Calculated properties

| formula | symmetry | case | method | remark | result | experiment |
|---|---|---|---|---|---|---|
| antifluorite Na2Se | Fm-3m | +1.5% uniaxial strain along [001] | GW (G₀W₀@PBE) | - | calculated smallest direct gap 3.600 eV | - |
| cubic cadmium(II) fluoride | - | (001) in-plane biaxial strain of +0.8% | MS2 | - | mean electron mass 0.38 m_e | unstrained CdF2 (Fm-3m): electron mass 0.4 m_e |
| RuCu | P-6m2 | - | GGA-PBEsol | - | volume 12.6 Å³/atom | - |
| disodium oxide | #225 | - | mBJ | doubtful | hole mass (harmonic mean over directions) 3.443 m_e | - |